DFT-r2SCAN run on tetragonal AlMg5Pd (#123), neutral aluminum vacancy defect, simulation box of 56 atoms finished: mean outward shift of the defect site's first shell of neighbours = 0.041 Å, largest shift of a host atom = 0.190 Å
DFT-r2SCAN run on tetragonal Fe2Ni8PdPt (#123), neutral nickel vacancy defect (site 3 of 3), simulation box of 48 atoms finished: mean outward shift of the defect site's first shell of neighbours = -0.021 Å, largest shift of a host atom = 0.080 Å
DFT-r2SCAN run on tetragonal CsMg2NaSb2 (#99), neutral antimony vacancy defect (site 2 of 2), simulation box of 24 atoms finished: mean outward shift of the defect site's first shell of neighbours = -0.064 Å, largest shift of a host atom = 0.078 Å
r²SCAN+D3(BJ) run on monoclinic Ge2SSe7Sn2 (#6), neutral selenium on the tin site (next to 1 S and 5 Se), simulation box of 24 atoms finished: mean outward shift of the defect site's first shell of neighbours = -0.013 Å, largest shift of a host atom = 0.061 Å
DFT-r2SCAN run on rhombohedral La2O6VZn (#148), neutral vanadium on the lanthanum site, simulation box of 30 atoms finished: mean outward shift of the defect site's first shell of neighbours = -0.411 Å, largest shift of a host atom = 0.424 Å
DFT-r2SCAN run on orthorhombic As2GaIn3N2 (#38), neutral arsenic vacancy defect, simulation box of 32 atoms finished: mean outward shift of the defect site's first shell of neighbours = -0.267 Å, largest shift of a host atom = 0.435 Å
DFT-r2SCAN run on cubic Mn2SiTa (#225), neutral tantalum vacancy defect, simulation box of 32 atoms finished: mean outward shift of the defect site's first shell of neighbours = -0.155 Å, largest shift of a host atom = 0.155 Å
DFT-r2SCAN run on Sc6As2Te3Se (C2/m), neutral Se-on-As antisite, 36-atom cell finished: mean outward shift of the defect site's first shell of neighbours = 0.049 Å, largest shift of a host atom = 0.067 Å
DFT-r2SCAN run on In2AlN2As (Imm2), neutral N-on-As antisite, 30-atom cell finished: mean outward shift of the defect site's first shell of neighbours = -0.348 Å, largest shift of a host atom = 0.380 Å
DFT-r2SCAN run on triclinic Se3YZr (#2), neutral yttrium vacancy defect, simulation box of 30 atoms finished: mean outward shift of the defect site's first shell of neighbours = 0.026 Å, largest shift of a host atom = 0.309 Å
r²SCAN+rVV10 run on monoclinic Co2Se3Ti (#11), neutral selenium vacancy defect (next to 2 Co and 2 Ti), simulation box of 24 atoms finished: mean outward shift of the defect site's first shell of neighbours = 0.033 Å, largest shift of a host atom = 0.150 Å
DFT-r2SCAN run on La5PSe4 (I4/mmm), neutral La vacancy (next to 1 P and 5 Se), 30-atom cell finished: mean outward shift of the defect site's first shell of neighbours = 0.059 Å, largest shift of a host atom = 0.162 Å
DFT-r2SCAN run on cubic Pd3S2Sb2 (#199), neutral antimony vacancy defect, simulation box of 28 atoms finished: mean outward shift of the defect site's first shell of neighbours = 0.282 Å, largest shift of a host atom = 0.528 Å
DFT-HSE06 run on SrCaGa4O8 (Imm2), neutral Sr-on-Ga antisite, 28-atom cell finished: mean outward shift of the defect site's first shell of neighbours = 0.311 Å, largest shift of a host atom = 0.685 Å
DFT-r2SCAN run on tetragonal AgAuIn4 (#123), neutral gold vacancy defect, simulation box of 24 atoms finished: mean outward shift of the defect site's first shell of neighbours = -0.132 Å, largest shift of a host atom = 0.132 Å
r²SCAN+D3(BJ) run on ZrSn4S2Se8 (P1), neutral Se vacancy (site 2 of 8), 30-atom cell finished: mean outward shift of the defect site's first shell of neighbours = 0.141 Å, largest shift of a host atom = 0.493 Å
DFT-r2SCAN run on monoclinic AlAsIn3Sb3 (#5), neutral aluminum on the arsenic site, simulation box of 48 atoms finished: mean outward shift of the defect site's first shell of neighbours = -0.011 Å, largest shift of a host atom = 0.064 Å
DFT-r2SCAN run on Y2Ir3PdGa4 (P-4m2), neutral Ga vacancy (site 1 of 3), 30-atom cell finished: mean outward shift of the defect site's first shell of neighbours = -0.688 Å, largest shift of a host atom = 0.700 Å
DFT-r2SCAN run on tetragonal CrW8 (#139), neutral tungsten vacancy defect (14-fold site), simulation box of 27 atoms finished: mean outward shift of the defect site's first shell of neighbours = -0.008 Å, largest shift of a host atom = 0.046 Å
DFT-r2SCAN run on monoclinic F2O9Pb2Ti4 (#12), neutral fluorine vacancy defect, simulation box of 34 atoms finished: mean outward shift of the defect site's first shell of neighbours = 0.162 Å, largest shift of a host atom = 0.346 Å
DFT-r2SCAN run on tetragonal O7RuSr3Ti (#107), neutral oxygen vacancy defect (next to 2 Ru), simulation box of 48 atoms finished: mean outward shift of the defect site's first shell of neighbours = -0.192 Å
DFT-PBEsol run on monoclinic Co3Fe2MnNi6 (#10), neutral iron on the cobalt site (next to 4 Co, 2 Fe, 2 Mn and 4 Ni), simulation box of 24 atoms finished: mean outward shift of the defect site's first shell of neighbours = 0.007 Å, largest shift of a host atom = 0.031 Å
DFT-r2SCAN run on tetragonal Mo5TaW (#107), neutral molybdenum vacancy defect (site 4 of 5), simulation box of 35 atoms finished: mean outward shift of the defect site's first shell of neighbours = -0.017 Å, largest shift of a host atom = 0.029 Å
DFT-PBEsol run on cubic FeHfIrTi (#216), neutral hafnium on the iridium site, simulation box of 32 atoms finished: mean outward shift of the defect site's first shell of neighbours = 0.052 Å, largest shift of a host atom = 0.055 Å